Simulation summary

According to r2SCAN, the scandium niobium carbide ScNb2C2 [C2/c] has a maximum ρλ over the transport axes of 34.9 ×10⁻¹⁶ Ω m².